compound	symmetry	method	remark	heat of formation [eV atom⁻¹]
Mg4Zr4PdAu3In4	P-43m	r²SCAN	-	-0.42
Zr2N	I41/amd	vdW-DF	doubtful: it includes the strain energy of another functional's geometry	-1.35
MnCuGa	P-62m	PET-OMat-S (machine-learned potential)	-	-0.06
Pt1 Zr3	Pm-3n, cubic	HSE06	doubtful: it includes the strain energy of another functional's geometry	-0.63
SrIn2O4	P21/m	LDA	doubtful: it includes the strain energy of another functional's geometry	-2.39
ordered In0.5Al0.5As0.75Sb0.25	Amm2, orthorhombic	r²SCAN	-	-0.41
Zr3Ni2Si4	C2/m	LDA	doubtful: it includes the strain energy of another functional's geometry	-0.94
Cd1 Sc6 Si1 Zn4	Cmmm, orthorhombic	r²SCAN	-	-0.45
ordered LaZn3Si0.5Ge0.5	Amm2, orthorhombic	r²SCAN	-	-0.52
Al2 As3 In1	Cc, monoclinic	PET-OMat-S (machine-learned potential)	-	-0.39
Ba1 Sr4 Zn1	P4/mmm, tetragonal	LDA	-	0.01
RuNbO4	P-421m	MACE-MPA-0 (machine-learned potential)	-	-1.96
RbMn2Cr3S8	Cm	SevenNet-l3i5 (machine-learned potential)	-	-0.77
Nb5 Ni2 V1	P-4m2, tetragonal	HSE06	-	-0.02
Na1 Nb2 O7 Sc1	C2, monoclinic	HSE06	-	-2.96
CrB-type YGe	Cmcm	r²SCAN	-	-1.00